First-principles data

orthorhombic Sr₂PtZn (space group #38); DFT-PBEsol; energy difference ΔE with respect to the R3m phase 16.76 meV per atom; Poisson's ratio (Voigt–Reuss–Hill average) 0.284; polycrystalline longitudinal sound velocity 3.121 km/s; shear sound speed (polycrystalline) 1.714 km/s; Debye temperature from elastic wave velocities 188.3 K
trigonal ordered ZnS₀.₅Se₀.₅ (space group #156); BEEF-vdW; energy difference ΔE with respect to the R3m phase 4.47 meV per atom
rocksalt magnesium telluride; BLYP (remark: doubtful: it includes the strain energy of another functional's geometry); energy difference ΔE with respect to the R3m phase 210.9 meV per atom
monoclinic indium(II) selenide (space group #12); HSE06+D3(BJ) (remark: doubtful: it includes the strain energy of another functional's geometry); energy difference ΔE with respect to the R3m phase -2.99 meV per atom
rhombohedral ZnHOF (space group #160), started as Cm; RPA@r²SCAN; energy difference ΔE with respect to the R3m phase -1.52 meV per atom
rhombohedral niobium gallium carbide (space group #166); AM05 (remark: doubtful: it includes the strain energy of another functional's geometry); energy difference ΔE with respect to the R3m phase 78.04 meV per atom
tetragonal germanium carbide (space group #136); PET-OMat-S (machine-learned potential); energy difference ΔE with respect to the R3m phase 88.36 meV per atom
tetragonal ordered Mg₀.₅Zn₀.₅S (space group #115); PET-MAD-S 1.6 (machine-learned potential); energy difference ΔE with respect to the R3m phase -5.06 meV per atom
GaS (space group R-3m); PBEsol+D3(BJ); energy difference ΔE with respect to the R3m phase 7.00 meV per atom
rhombohedral SnHfO₃ (space group #160), started as R3c; DFT-r2SCAN; energy difference ΔE with respect to the R3m phase -0.01 meV per atom
orthorhombic Te₂Se (space group #58); r²SCAN+D3(BJ); energy difference ΔE with respect to the R3m phase 57.33 meV per atom
chalcopyrite Ga₀.₅Al₀.₅P; DFT-PBEsol; energy difference ΔE with respect to the R3m phase 0.35 meV per atom
monoclinic aluminium monoselenide (space group #12); r²SCAN+D3(BJ); energy difference ΔE with respect to the R3m phase 59.91 meV per atom
cubic boron monosulfide (space group #225); DFT-HSE06 (remark: doubtful: it includes the strain energy of another functional's geometry); energy difference ΔE with respect to the R3m phase 1360 meV per atom
tetragonal ordered Cd₀.₅Zn₀.₅Te (space group #115); bond-order (force field); energy difference ΔE with respect to the R3m phase -11.37 meV per atom
hexagonal aluminium monotelluride (space group #194); PET-OMat-S (machine-learned potential) (remark: doubtful: it includes the strain energy of another functional's geometry); energy difference ΔE with respect to the R3m phase 206.6 meV per atom
Zr2GaC (space group R-3m); HISS (remark: doubtful: it includes the strain energy of another functional's geometry); energy difference ΔE with respect to the R3m phase -18.28 meV per atom
chalcopyrite Ga₀.₅Al₀.₅As; DFT-HSE06 (remark: doubtful: it includes the strain energy of another functional's geometry); energy difference ΔE with respect to the R3m phase 1.11 meV per atom